With DFT-HSE06, we obtain for tetragonal CoNiGa2 in No. 123 (P4/mmm ordering, 33% unlike pairs) (remark: doubtful: it includes the strain energy of another functional's geometry) an energy relative to the P4/mmm order with 11% unlike pairs of 55.95 meV/atom.